Calculated properties

Crystal	Symmetry	System	Method	Remark	Result
bare TiN(100) versus amorphous SiO2 with 4.1 OH per nm²	-	initial uptake of bis(tert-butylimido)bis(dimethylamido)molybdenum after the inhibitor bis(dimethylamino)dimethylsilane (100 Pa; a full layer wherever it stays), precursor at 10 Pa	transition-state theory on r²SCAN+rVV10 (no better than guessing on published processes)	this method missed its lab check on sticking probabilities; first steps on ideal surfaces, not a film's selectivity; one patch of a glass that a learned potential made; the slab has a lower form; this approach missed its lab check on selectivity; uptake on SiO2 is rough; uptake on TiN(100) may be too low	log₁₀ of the uptake-rate ratio of TiN(100) to SiO₂ at 350 °C 12.8
surface reaction CH₃OH(a) → CH₃(a) + OH(a) over Ni-terminated Ni₂Si(100) (δ phase, axes b < a < c)	-	-	optB88-vdW//rev-vdW-DF2	not checked against measurements	ΔE_rxn (species adsorbed separately) -0.68 eV
wurtzite AlN with 25% La on the cation sublattice	-	stress-free, one quasi-random Al36La12N48 cell	PBEsol	-	ε⊥(0) relative to c at fixed strain 14.10; static dielectric constant along c at fixed strain 16.30
3C-SiC	F-43m	Ta on C's site, charge +3, Ta relaxed off the site, like an interstitial beside a vacancy, no free-carrier scattering, 1e20 defects/cm³	PBEsol (partly with r²SCAN force constants) + T-matrix and Boltzmann transport	the same calculation in r2SCAN missed its lab check on dopants that give free carriers; the defect's scattering is probably a little low; may not be converged in the phonon mesh	κph at T = 200 K 128 W m⁻¹ K⁻¹; κph at T = 400 K 89.5 W m⁻¹ K⁻¹; κph at T = 600 K 71.2 W m⁻¹ K⁻¹
HfAg	P4/nmm	r2SCAN structure	PBEsol + Boltzmann transport with a constant mean free path	not checked against measurements	three-axis average of the transverse orbital MR at a field-mean free path product of 100 T nm 0.53 %; three-axis average of the transverse orbital MR at a field-mean free path product of 1000 T nm 22 %; longitudinal orbital magnetoresistance Δρ/ρ at Bℓ = 100 T nm, averaged over three axes 0.32 %; longitudinal orbital magnetoresistance Δρ/ρ at Bℓ = 1000 T nm, averaged over three axes 12 %
gaseous BCl3(PMe3)	-	name: trichloro(trimethylphosphine)boron	ωB97X-D3(BJ)	-	zero-point vibrational energy (ZPVE) 3.373 eV
S grain-boundary diffusion in fcc Cu along the Σ5 (310)[001] symmetric tilt boundary	-	-	RPBE	the same calculation in r2SCAN missed its lab check	substitutional S energy relative to the most stable S site there 0.00 eV; energy of the S–vacancy complex on Cu sites above the most stable S configuration there 0.35 eV; energy of the S interstitial/interstitialcy relative to the lowest-energy S configuration there 0.27 eV
interstitial H in amorphous In-Ga-Zn-O with an In:Ga:Zn atomic ratio of 1:1:2	-	-	HISS	a learned potential made the glass; the activation energy is too high, to judge by measurements	standard deviation across samples of the long-range diffusion barrier starting from the lowest-energy site, charge +1 0.11 eV
gas-phase dissociative ionization e⁻ + InMe(OEt) → In(OEt)⁺ + CH3 + 2 e⁻	-	-	PBE0-D3(BJ)//ωB97X-D3(BJ)	not checked against measurements	0 K thermochemical limit for the reaction 8.74 eV
amorphous Ga-Zn oxide (Ga:Zn = 1:2)	-	Ga atom (bonded to 4 O; 3.44 Å from the defect) at interstitial H (charge -1; as H on metal; nearest metals Zn at 1.6 Å, Zn at 1.7 Å, Zn at 2.9 Å, Ga at 3.0 Å and Zn at 3.2 Å)	r2SCAN	such values missed their lab check; a learned potential made the glass; usually not the lowest form at this charge	⁷¹Ga QCC (C_Q) 15.8 MHz; EFG asymmetry parameter η 0.78
diamond cubic Si	Fd3̄m	nitrogen-tin pair (Nᵢ–Sn_Si), in its lowest form at each charge	DD-r²SCAN	-	minimum eigenvalue of the elastic dipole tensor P(q = +1), electron chemical potential at the VBM (positive for a defect that expands the host) -2.8 eV; intermediate principal value of the elastic dipole tensor (positive = expansive) for charge state +1, Fermi level at the VBM 13.3 eV; largest eigenvalue of the defect force-dipole tensor at charge +1, with the Fermi level at the valence band edge (positive when the defect expands the lattice) 21.2 eV
elementary step SiClI₃* + * → SiI₃* + Cl* on CoSi₂(111) with Si termination	-	-	r²SCAN+rVV10//rev-vdW-DF2	the same calculation in rev-vdW-DF2 missed its lab check	intrinsic activation energy of the surface step, from the adsorbed reactant 1.05 eV; ETS − E(gas-phase reactant) 0.36 eV
bcc W(100) with an ordered adlayer of one O atom per primitive surface cell	-	primitive surface cell	r²SCAN + Boltzmann transport	this method missed its lab check; the bare face reconstructs in a wider cell; the layer's order was imposed; the layer has no moiré or disorder to scatter from	diffuse scattering fraction 1 - p (0 for specular scattering) 0.311; surface-scattering contribution to the resistivity–thickness product per surface, thick-film limit 6.05 μΩ cm nm
CuAl₂	I4/mcm	substitutional tantalum impurity at the aluminum site, rich limits set by the pure elements or spontaneous vacancies, ignoring other compounds	r2SCAN	not checked against measurements	solution energy of Ta under Cu-rich conditions, relative to bulk Ta 0.14 eV; solution energy of Ta under Al-rich conditions, relative to bulk Ta 0.38 eV
cyclo[C(CHC)CHCHCHCH]_ad + O_ad → cyclo[C(CC)CHCHCHCH]_ad + OH_ad on the (110) surface of Mo	-	-	harmonic transition-state theory on rev-vdW-DF2	this method missed its lab check on barriers	common logarithm of the rate constant of the forward reaction in s⁻¹ per site, at 200 °C and unit coverages -5.3; common logarithm of the rate constant of the forward reaction in s⁻¹ per site, at 300 °C and unit coverages -2.0; common logarithm of the rate constant of the forward reaction in s⁻¹ per site, at 400 °C and unit coverages 0.4; 300 °C reverse rate constant per site at unit coverages, log10(k/s⁻¹) 5.9
the gas-phase dissociative electron attachment e⁻ + IrI4 → IrI3 + I⁻	-	-	PBE0-D3(BJ)//ωB97X-D3(BJ)	not checked against measurements; a ground state's spin is unsure	0 K thermochemical limit for the reaction -0.90 eV